r²SCAN gives P at the Σ11 (113)[1-10] symmetric tilt grain boundary in fcc Rh (substituting on the most compressed Rh site, one solute atom per 0.84 nm²) (remark: this method missed its lab check) a segregation energy from substitutional solution in bulk rhodium (negative when the solute is bound) of -0.05 eV.